DFT-PBEsol gives CdSnGePAs (P1) a wavenumber of the lowest-lying optical phonon at the Brillouin zone centre (negative if imaginary) of 33.12 cm-1.